DFT results

Within rev-vdW-DF2, AlH(CH3)I on η2-CuAl(001), Al/Cu termination, axes chosen so that b < c < a is found to have a shortest interfacial Al–Cu bond, adsorbate Al to surface Cu of 2.38 Å, a shortest aluminum-aluminum bond from adsorbate to surface of 2.73 Å, a shortest interfacial H–Al bond, adsorbate H to surface Al of 1.75 Å, a shortest interfacial I–Al bond, adsorbate I to surface Al of 2.81 Å, an Al–C bond length in the adsorbate of 1.96 Å and a C–H bond length in the adsorbate of 1.10 Å. Within rev-vdW-DF2, Al(C2H5)* on Al/Cu-terminated θ-CuAl2(101) is found to have a shortest interfacial Al–Cu bond, adsorbate Al to surface Cu of 2.52 Å, a shortest aluminum-aluminum bond from adsorbate to surface of 2.77 Å, an Al–C bond length in the adsorbate of 1.99 Å, a C–H bond length in the adsorbate of 1.10 Å and a C-C bond length of the adsorbed species of 1.53 Å.